a collision-limit estimate on PBE0-D3(BJ) predicts that the gas-phase reaction [BeMe2]2 → 2 BeMe2 (remark: not checked against measurements) has an upper bound on log10(k∞/s⁻¹) at 200 °C of 8.6, an upper bound on log10(k∞/s⁻¹) at 300 °C of 10.1 and an upper bound on log10(k∞/s⁻¹) at 400 °C of 11.2.
a collision-limit estimate on ωB97M-V//PBE0-D3(BJ) predicts that the gas-phase reaction BH2Et → BH2 + Et (remark: not checked against measurements) has an upper bound on log10(k∞/s⁻¹) at 200 °C of -29.0, an upper bound on log10(k∞/s⁻¹) at 300 °C of -20.6 and an upper bound on log10(k∞/s⁻¹) at 400 °C of -14.8.
a collision-limit estimate on r2SCAN-D4//PBE0-D3(BJ) predicts that the gas-phase reaction WOF4(OMe2) → WOF4 + Me2O (remark: not checked against measurements) has an upper bound on log10(k∞/s⁻¹) at 200 °C of 8.6, an upper bound on log10(k∞/s⁻¹) at 300 °C of 10.2 and an upper bound on log10(k∞/s⁻¹) at 400 °C of 11.3.
a collision-limit estimate on ωB97M-V//PBE0-D3(BJ) gives the gas-phase reaction SiH3(GeH3) → SiH3 + GeH3 (remark: not checked against measurements) an upper bound on log10(k∞/s⁻¹) at 200 °C of -15.5, an upper bound on log10(k∞/s⁻¹) at 300 °C of -9.7 and an upper bound on log10(k∞/s⁻¹) at 400 °C of -5.7.
a collision-limit estimate on ωB97M-V//PBE0-D3(BJ) predicts that the gas-phase reaction Sb(CF3)Cl2 → SbCl2 + CF3 (remark: not checked against measurements) has an upper bound on log10(k∞/s⁻¹) at 200 °C of -5.5, an upper bound on log10(k∞/s⁻¹) at 300 °C of -1.2 and an upper bound on log10(k∞/s⁻¹) at 400 °C of 1.8.
a collision-limit estimate on ωB97M-V//PBE0-D3(BJ) gives the gas-phase reaction ZnCl(OPh) → ZnCl + OPh (remark: not checked against measurements) an upper bound on log10(k∞/s⁻¹) at 200 °C of -12.9, an upper bound on log10(k∞/s⁻¹) at 300 °C of -7.5 and an upper bound on log10(k∞/s⁻¹) at 400 °C of -3.6.
a collision-limit estimate on ωB97M-V//PBE0-D3(BJ) gives the gas-phase reaction Ir(acac)(CO)2 → Ir(CO)2 + acac (acac: acetylacetonato) (remark: not checked against measurements; spin-orbit coupling is treated only roughly) an upper bound on log10(k∞/s⁻¹) at 200 °C of -25.5, an upper bound on log10(k∞/s⁻¹) at 300 °C of -17.4 and an upper bound on log10(k∞/s⁻¹) at 400 °C of -11.8.
a collision-limit estimate on r2SCAN-D4//PBE0-D3(BJ) gives the gas-phase reaction CrCl4 → CrCl3 + Cl (remark: not checked against measurements) an upper bound on log10(k∞/s⁻¹) at 200 °C of -14.8, an upper bound on log10(k∞/s⁻¹) at 300 °C of -9.3 and an upper bound on log10(k∞/s⁻¹) at 400 °C of -5.3.